Formula, Space group, Functional, ωp [eV], RMS Fermi velocity [×10⁵ m/s], Electrical resistivity times electron MFP [×10⁻¹⁶ Ω m²], Minimum plasma energy ħω_p [eV], "ωp,max [eV]", ρ0λ along the best axis [×10⁻¹⁶ Ω m²]
MnRh4CuIn2, P4/mmm, r2SCAN meta-GGA, 4.12, 4.05, 12.9, 3.96, 4.19, 12.5
YMnNiC2, No. 119, r2SCAN meta-GGA, 3.97, 4.01, 12.9, 3.95, 3.98, 12.0
TiPdPt2, P4/mmm, r2SCAN meta-GGA, 2.64, 4.32, 37.8, 2.52, 2.70, 37.2
Y3PdZn3Si2, No. 189, r2SCAN meta-GGA, 2.79, 3.57, 25.7, 2.56, 3.20, 20.3
Rh6PtSn, No. 12, r2SCAN meta-GGA, 3.51, 2.22, 10.1, 3.35, 3.67, 9.45
Cr3Co3B4, No. 38, r2SCAN meta-GGA, 2.74, 2.12, 15.1, 2.53, 3.09, 12.0
Ca3MgAg4, No. 123, r2SCAN meta-GGA, 5.32, 6.94, 13.2, 5.29, 5.38, 12.1
La3AgGa2, No. 123, r2SCAN meta-GGA, 3.34, 4.02, 21.5, 3.00, 3.50, 18.7